formula  symmetry  case  theory  remark  result
gallium nitride (GaN)  -  cadmium substitutional on gallium  DD-RSH-CAM  this method missed its lab check on levels  luminescence band width at 300 K for capture of an electron by the defect with charge 0 0.44 eV
F at the Σ5 (210)[001] symmetric tilt grain boundary in bcc Mo  -  Mo-site substitution, solute areal density 1.13 nm⁻²  r2SCAN + Landauer transport  this method missed its lab check on pure metals' clean boundaries; may not be converged  added area-specific resistance vs. the undoped boundary -0.079 fΩ m²; resistance–area product (RA) 0.867 fΩ m²; R̄ 51.2 %; areal Landauer conductance 0.5911 ×10¹⁵ S/m²
Br_Pt in PtSi(011) (Si-terminated, site depth 4.0 Å)  -  axes chosen so that b < a < c  BEEF-vdW on rescaled rev-vdW-DF2 geometries  the same calculation in rev-vdW-DF2 missed its lab check on pure metals; metastable, as a structure with a displaced host atom lies over 1 eV lower  substitution energy of Br for Pt (Br referenced to gas-phase HBr minus ½ H2, Pt to solid Pt) 5.30 eV
F-doped amorphous In-Ga-O (one F_O, In:Ga = 3:1)  -  n-type limit (EF at the CBM), chemical potentials set by ½F2 and ½O2, original first shell of the O site: Ga at 1.85 Å, In at 2.17, 2.31 and 2.32 Å  HSE06 (relaxed in HSE06)  a learned potential made the glass; not checked against measurements; one site in one model; includes a lasting rearrangement of the glass  formation energy of the defect in the -1 charge state 2.47 eV
Ru(cyclo[CH2CHCHCHCHCH])(CO)3 adsorbed on Ru(0001) precovered with 10.1 O per nm²  -  supercell area of 1.59 nm²  rev-vdW-DF2  -  Bader net charge Q_ads 0.34 e; work function shift upon adsorption -1.21 eV; highest harmonic vibrational frequency of the adsorbate 3119 1/cm
clean (110) facet of W  -  reaction HfCp(NMe2)3 → Hf(C5H5)(NMe2)2* + NMe2* (HfCp(NMe2)3 = (cyclopentadienyl)tris(dimethylamido)hafnium) at a full inhibitor layer of C6H6 (bound by C6H6 → C6H5* + ½ H2; 2.7 per nm²), A = 1.48 nm², P = 10 Pa  transition-state theory on r2SCAN+rVV10  not checked against measurements; from a constrained structure, not a true saddle; the inhibitors move aside, over an unknown barrier; with estimated vibrations  log10(A / s⁻¹) for the reaction from the adsorbed state at 250 °C 8.2; log10 of the surface reaction rate constant relative to the adsorbed state, k in s⁻¹, T = 250 °C -20.7
gaseous CoCl3⁻  -  quartet, anion of: cobalt trichloride  ωB97X-D3(BJ)  -  Co–Cl interatomic distance (central atom to ligand) 2.220 angstrom; Cl-Co-Cl bond angle 120 deg
α-cristobalite SiO2(101) surface with a single-silanol density of 4.9 nm⁻²  -  reaction O-Hf(C5H5)(NMe2)2* + H2 → O-HfH(C5H5)(NMe2)* + HNMe2 (co-reactant's ligand exchange; following O-H* + HfCp(NMe2)3 → O-Hf(C5H5)(NMe2)2* + HNMe2; the grafted Hf is bonded to one O of the surface), 1.63 nm² supercell  HSE06-D3(BJ)//r2SCAN+rVV10  r2SCAN+rVV10 missed its lab check on barriers; a lower path may exist  Ea from the adsorbed state 1.03 eV; energy of the transition state above the separated reactants 0.97 eV
TiO2:La,Ta (rutile, 1 La_Ti + 1 Ta_Ti in 8 f.u.)  -  lowest in energy of the configurations sampled, zero-stress P1 structure, undistorted rutile axes a ≤ b, monodomain at 0 K with strain held fixed  DFT-LDA  the same calculation in r2SCAN+rVV10 missed its lab check; the rutile cell is partly reconstructed; the cell is polar, so this may be a frozen ferroelectric's response; undoped rutile TiO2 comes out much too soft  smallest principal static dielectric constant εs,min 16.6; intermediate principal static dielectric constant 45.1; maximum static dielectric eigenvalue ε_max 49.6
bare Si(100), with buckled dimers (p(2×2))  -  reaction Ge2H6 → GeH3* + GeH3*, 1.18 nm² cell  HSE06-D3(BJ)//r2SCAN+rVV10  not checked against measurements; other bonds change too  E(adsorbed products) − E(separated reactants), with the surface annealed -2.76 eV
vacuum-separated Hf0.5Zr0.5O2 (100) slab containing 6 cation planes and constructed from the non-centrosymmetric orthorhombic structure (space group Pca2_1)  -  unpassivated surfaces, +1.5% equibiaxial strain, polar direction c, Hf and Zr ordered in alternate layers  LDA on r2SCAN+rVV10 geometries  not checked against measurements; it may have no barrier to the lower form; only metastable  γ_surf (mean of both faces, relative to the equally strained crystal) 1.8 J/m^2; energy relative to the unstrained bulk monoclinic (P21/c) phase 579.6 meV per cation; E_vac at the face with positive polarisation charge referenced to E_vac at the face with negative polarisation charge -0.16 eV
surface reaction BH2OC(CH3)(CHC(CH3)(O))_ads → acac_ads + BH2_ads on Cu(111)  -  acac: acetylacetonate  harmonic transition-state theory on RPBE//rev-vdW-DF2  -  log10 of the reverse rate constant in s⁻¹ at 300 °C, per site at unit coverages 10.1; log10 of the reaction probability per gas-surface collision at 300 °C -23.6
2H-tungsten disulfide  P6_3/mmc, No. 194  erbium substitutional on tungsten  r2SCAN+rVV10 with HSE06 band edges  this method missed its lab check  highest stable charge q 0.00 e
InGaZnO4 in the amorphous phase  -  O atom (bonded to 2 In and 2 Zn; 3.04 Å from the defect) at interstitial H (charge -1; as a hydroxyl; nearest metals Zn at 2.2 Å, Ga at 2.2 Å, Ga at 2.6 Å, Zn at 2.8 Å and In at 3.1 Å)  LAK on r2SCAN geometries  such values missed their lab check; a learned potential made the glass; metals trap two of the electrons, and in HSE06 such forms are almost never as stable as charge +1; includes a lasting rearrangement of the glass  ¹⁷O quadrupolar coupling constant C_Q 1.55 MHz
a-In-Zn-O (cation ratio In:Zn = 1:5)  -  Zn atom (bonded to 4 O at 1.91 to 2.03 Å), sample 1, generated by quenching, no defect introduced  LAK on r2SCAN geometries  such values missed their lab check; a learned potential made the glass  ⁶⁷Zn quadrupolar coupling constant C_Q 22.9 MHz
Al0.83Sc0.17N (wurtzite), In content 16.7% of cation sites  -  zero stress, one Al32Sc8In8N48 special quasirandom structure (SQS)  r2SCAN+rVV10  -  ρ 4.154 g/cm³; effective polar phonon frequency (⊥ c) 599 1/cm; effective frequency of polar phonons polarised along c 528 1/cm
the reaction N2H4* → 2 NH2* on Ir(111) precovered with 7.8 NH per nm²  -  1.03 nm² cell  r2SCAN+rVV10//rev-vdW-DF2  the same calculation in rev-vdW-DF2 missed its lab check on clean surfaces' barriers; the layer rearranges into a higher form than its reference, and a lower one may exist; the barrier may be too high, as the path starts above the reactants' lowest state  activation energy from the adsorbed reactant 0.60 eV
aqueous cleavage of the Si-N bond of Si(NHSiH3)2F-NHSiH3 (a cluster model of silicon nitride) by water (helped by NH4⁺)  -  3 additional explicit H₂O, etchant at 1 mol L⁻¹, associative reaction path  r2SCAN-D4/SMD//B3LYP-D4  this method missed its lab check; in ωB97M-V/SMD it lies below a neighboring minimum, so is no barrier from that side  G(TS2) − G(separated reactants) for H transfer at 25 °C 56.7 kJ mol⁻¹; ΔG‡ of TS3 (step with 2 H transfers) with respect to the separated reactants at 25 °C 48.8 kJ mol⁻¹
fluorinated α-Al2O3(0001), with 15.3 F per nm²  -  ligand transfer F* + HCl → Cl* + HF, which hands Cl to a top Al atom (originally bonded to 3 O and 3 F), 1.37 nm² cell  rev-vdW-DF2//r2SCAN+rVV10  r2SCAN+rVV10 missed its lab check on barriers; a lower path may exist  Ea from the adsorbed state 3.32 eV; ΔETS (relative to the separated reactants) 3.20 eV; reverse activation barrier relative to the adsorbed products 2.20 eV; Ea,overall (largest rise from any state to a later one, incl. desorption) 3.32 eV
magnesium oxide (MgO)  Fm-3m, No. 225  shear plane (111), shear direction [11-2], remaining stresses zero  r2SCAN meta-GGA  -  length of the most stretched Mg–O bond at 17.5% shear strain 2.224 angstrom
two-atom system of uncharged Ga and Y in free space  -  lowest electronic state found, classical scattering, repulsive part of the potential, vs. center-of-mass energy  scalar-relativistic PBE0  not checked against measurements  momentum transfer cross-section σmt at a collision energy of 100 eV 4.28 Å²; momentum transfer cross-section σmt at a collision energy of 300 eV 2.60 Å²; momentum transfer cross-section σmt at a collision energy of 1000 eV 1.42 Å²; momentum transfer cross-section σmt at a collision energy of 3000 eV 0.752 Å²
gaseous WClBr4⁺  -  singlet, cation of: tetrabromochlorotungsten  ωB97X-D3(BJ)  -  stockholder (Hirshfeld) charge on W 0.53 e; stockholder (Hirshfeld) charge on Cl 0.01 e; least positive Hirshfeld partial charge among the bromine atoms 0.08 e; maximum Br partial atomic charge (Hirshfeld) 0.12 e
Au  Fm-3m  (100) surface, 16.5 Å slab, relaxed in the 1×1 cell, cut between atomic planes 2.06 Å apart, for the Au atom 2.03 Å below the outermost atom  r2SCAN meta-GGA  -  out-of-plane displacement Δz from the bulk site (positive outward) -0.01 angstrom; in-plane displacement from the bulk position 0.00 angstrom; net Bader charge 0.04 e; minimum Au-Au distance 2.894 angstrom
the gas-phase reaction BI → B + I  -  -  a collision-limit estimate on PBE0-D3(BJ)  not checked against measurements  log10(k∞,max/s⁻¹) at 200 °C -21.5; log10(k∞,max/s⁻¹) at 300 °C -15.1; log10(k∞,max/s⁻¹) at 400 °C -10.6
the gas-phase abstraction Zn(CH3)2 + OH → Zn(CH2)(CH3) + H2O  -  -  ωB97X-D3(BJ)  -  bond length r(C–H) (reactant 1, reacting bond) 1.10 angstrom; C-H Mayer BO (reacting bond, reactant 1) 0.96; Hirshfeld atomic charge on zinc in reactant 1 0.48 e; Hirshfeld charge of the reaction-site C atom in the first reactant -0.32 e
dissociative ionization of gaseous C2F5 into CF3CF + F⁺ + 2 e⁻ by electron impact  -  parent molecule: pentafluoroethyl radical  CCSD(T)//ωB97X-D3(BJ)  not checked against measurements  Eth (thermochemical, 0 K) 22.02 eV
a-In-Zn-O (cation ratio In:Zn = 1:2)  -  O atom (neighbours Zn at 2.00 Å (which has 4 O), Zn at 2.04 Å (5 O), In at 2.10 Å (4 O), In at 2.24 Å (6 O); H at 2.29 Å; 2.29 Å from the defect) at an O vacancy holding two H (charge +1; as two H on metals; the missing O was bonded to 2 In and 2 Zn; nearest metals Zn at 1.9 Å, In at 2.1 Å, In at 2.3 Å, Zn at 3.0 Å and Zn at 3.4 Å)  HSE06 on r2SCAN geometries  a learned potential made the glass; this form is never the stable one in HSE06  s-orbital spin population in the atom's PAW sphere 0.005 electrons; p-electron spin moment of the atom within its PAW sphere 0.105 electrons
Ge-N bond breaking by aqueous HCl etchant on surface-oxidized Ge nitride (surface cluster model Ge(OH)3-NH2)  -  explicit solvation by 3 extra waters, 1 molar etchant in preassociated form, associative channel  ωB97M-V/C-PCM//B3LYP-D4  this method missed its lab check  G(reactant complex) − G(separated reactants) at 25 °C -30.8 kJ mol⁻¹; Gibbs energy of activation Δ‡G for TS1 measured from the isolated reactants (formation of the Ge-Cl bond, 25 °C) -27.5 kJ mol⁻¹; G(adduct intermediate) − G(separated reactants) at 25 °C -47.3 kJ mol⁻¹; Gibbs energy of the Ge–N cleavage transition state (TS2) at 25 °C measured from the reactants at infinite separation -12.4 kJ mol⁻¹; ΔG of the product complex vs. separated reactants (25 °C) -58.7 kJ mol⁻¹
CuHf4P  P4/mcc, No. 124  after r2SCAN structural relaxation  LAK  -  specific Sharvin conductance, (001) plane 0.534 ×10¹⁵ S/m²; specific Sharvin conductance, (100) plane 0.404 ×10¹⁵ S/m²; specific Sharvin conductance, (110) plane 0.415 ×10¹⁵ S/m²; specific Sharvin conductance, (101) plane 0.513 ×10¹⁵ S/m²; specific Sharvin conductance, (111) plane 0.502 ×10¹⁵ S/m²
beta-Si3N4  P63/m  Zr on Si's site, neutral  r2SCAN meta-GGA  -  smallest eigenvalue of the on-site force-constant matrix of Zr 26.2 eV/Å²; intermediate principal value of the onsite force-constant tensor Φii of the zirconium atom 32.5 eV/Å²; on-site spring constant k_max of zirconium in the direction of greatest stiffness 39.8 eV/Å²
an O vacancy with added F near the interface of amorphous SiO2 on amorphous InGaZnO4  -  1.2 Å into the amorphous InGaZnO4 from interface 2  HSE06 hybrid DFT  one site in one model; includes a wider rearrangement of the stack; a lower structure may be missing; not checked against measurements  E_bind of F (isolated-atom reference, positive = stable against loss of the atom), EF at the amorphous InGaZnO4 VBM 3.10 eV; binding energy of F relative to a free F atom (positive if bound), Fermi level at midgap of amorphous InGaZnO4 4.41 eV
reaction IrI2(g) + e⁻ → IrI(g) + I⁻(g)  -  -  PBE0-D3(BJ)//ωB97X-D3(BJ)  not checked against measurements  Eth (thermochemical, 0 K) -0.08 eV